- orthorhombic NaCuSe2 (space group Cccm): DFT-r2SCAN bulk modulus B0 41 GPa
- tetragonal CaNiSi3 (space group I4mm): DFT-r2SCAN bulk modulus B0 105 GPa
- scheelite-type KTcO4 (space group I41/a): DFT-r2SCAN bulk modulus B0 25 GPa
- orthorhombic perovskite scandium chromite: r²SCAN+U+rVV10 bulk modulus B0 222 GPa
- half-Heusler lithium zinc phosphide: DFT-r2SCAN bulk modulus B0 72 GPa
- Hf3BN2 (space group Immm): DFT-r2SCAN bulk modulus B0 241 GPa
- cubic Lu6Mn23 (space group Fm-3m): DFT-r2SCAN bulk modulus B0 72 GPa
- triclinic MgZn3V4O14 (space group P1), no spin: r²SCAN+U+rVV10 bulk modulus B0 60 GPa